First-principles data

DFT (PBEsol) gives YLu3O8 [No. 8] an atomic volume of 12 Å^3/atom.